optB88-vdW gives TiPtSi2 [Pmn21] (+1.5% biaxial strain in the (001) plane, other dimensions held) a computed VBM–CBM gap of 0.00 eV.
HSE06 gives Sb2IrCoO6 [P4mm] a computed VBM–CBM gap of 0.00 eV.